Computed values

| Compound | System | Method | Remark | Net Rh growth per cycle (100 °C) [atoms/nm²] |
|---|---|---|---|---|
| Rh thermal ALD process [RhCl(CO)$_2$]2/Si$_2$H$_6$ on Rh(111) | doses: 10 Pa for 2 s then 100 Pa for 10 s, with 5 s purges | a mean-field microkinetic model on RPBE//rev-vdW-DF2 (worse than guessing on published processes) | this model missed its lab check; the model has no sink for the precursor's carbon, so any that stays limits growth; some by-products' volatility is assumed; self-limited growth, with solid Rh2Si favoured | 26 |